Calculated properties

Crystal	Space group	System	Functional	Remark	γ_surf [J/m2]	measured
(11-20) AsIn2N surface	P3m1	3.9 Å thin film	PET-OMat-S (machine-learned potential)	-	0.21	-
(001) HfO4Sn surface	P21/c	5.4 Å thin film	MACE-MPA-0 (machine-learned potential)	-	1.23	-
(11-20) F4LaRb surface	R-3m	8.3 Å thin film	PET-MAD-S 1.6+D3(BJ) (machine-learned potential)	-	0.58	-
(010) H4HfZr surface	C2/m	5.3 Å thin film	PET-MAD-S 1.6 (machine-learned potential)	-	1.85	-
(11-20) AlCuNi surface	P3m1	5.4 Å thin film	EAM (force field)	-	1.54	-
(100) O4RuW surface	Cmmm	13.6 Å thin film	PET-OMAD-S (machine-learned potential)	-	1.41	-
(100) D022 Ni3V surface	-	3.5 Å thin film	PBE	doubtful: it includes the strain energy of another functional's geometry	2.64	-
PrFe2GaSb	I4mm	(100) surface, 8.2 Å film	LDA	doubtful	1.55	-
(100) As2Ga3P surface	I-4m2	6.0 Å thin film	r2SCAN	-	0.82	-
HfO2	P42/nmc	(100) surface, 10.8 Å film	PBEsol	doubtful: it includes the strain energy of another functional's geometry	1.24	-
NbWCN	P3m1	(11-20) surface, 8.7 Å film	PET-OMat-S (machine-learned potential)	-	3.00	-
(100) anti-Ruddlesden–Popper As2Ca4O surface	I4/mmm	9.0 Å thin film	PET-MAD-S 1.6 (machine-learned potential)	-	0.96	-
rock-salt NaBr	Fm-3m	(001) surface, 6.0 Å film	PET-OMat-S (machine-learned potential)	-	0.11	surface energy = 0.178 J/m² ((001) face, extrapolated to 0 K, cleavage or contact angle)
(110) chalcopyrite copper aluminum disulfide surface	I-42d	3.7 Å thin film	PBE	doubtful: it includes the strain energy of another functional's geometry	0.38	-
(010) C3HfNbTa surface	Imm2	9.0 Å thin film	r2SCAN	-	1.62	-
VSi	Amm2	(010) surface, 9.0 Å film	revPBE	doubtful: it includes the strain energy of another functional's geometry	1.95	-
(11-20) Al5AsSb4 surface	R3m	4.3 Å thin film	PET-OMat-S (machine-learned potential)	-	0.45	-
wurtzite GaAs	P63mc	(11-20) surface, 8.0 Å film	PET-OMat-S (machine-learned potential)	-	0.48	GaAs (F-43m): surface energy = 0.73 J/m² (single crystal, (110) face, indentation bend fracture)
hafnium titanate (HfTiO4)	Pc	(010) face, 10.5 Å thin film	PBEsol	-	0.78	-
(110) CdLi3 surface	Fm-3m	4.7 Å thin film	PBE+D3	doubtful: it includes the strain energy of another functional's geometry	0.86	-
(11-20) AlInS3 surface	R3c	9.5 Å thin film	PBE	-	0.35	-
(100) θ-Al2Cu surface	-	15.2 Å thin film	PBE	-	1.33	-
anhydrite (CaSO4)	Cmcm	(100) surface, 10.5 Å film	PBEsol+D3(BJ)	doubtful: it includes the strain energy of another functional's geometry	0.49	-
(100) Cd2MgO6Zn3 surface	C2	15.2 Å thin film	r2SCAN	doubtful: it includes the strain energy of another functional's geometry	0.99	-
(11-20) Be3S2Se2Zn surface	R3m	5.4 Å thin film	PBE+U	doubtful: it includes the strain energy of another functional's geometry	0.38	-
α-Ti	P63/mmc	(0001) surface, 13.9 Å film	PBE	-	1.97	Ti (P63/mmc): mean surface energy = 1.7 J/m²
(010) B4N3P surface	Cm	5.4 Å thin film	PET-MAD-S 1.6 (machine-learned potential)	-	-1.23	-
(10-10) F3LiNa2 surface	P-3m1	8.2 Å thin film	WC	-	0.81	-
(100) AlCu3In2O6 surface	C2/m	14.3 Å thin film	PBE	-	1.59	-
GaInPSb	R3m	(11-20) surface, 8.5 Å film	PBE	doubtful: it includes the strain energy of another functional's geometry	0.46	-
Au3In	Pmmn	(100) surface, 7.1 Å film	PBEsol	-	0.85	-
(100) AgCsF3 surface	I4/mcm	12.6 Å thin film	PBEsol	-	0.28	-